Computed values

formula  system  functional  remark  segregation energy relative to a substitutional site in bulk CoSi2 (negative = favorable segregation) [eV]
Ti on the Si site at the Σ11 (113)[1-10] symmetric tilt grain boundary in fluorite CoSi2  Si-site substitution at the loosest site, GB area per solute 0.94 nm²  r²SCAN  not checked against measurements  0.00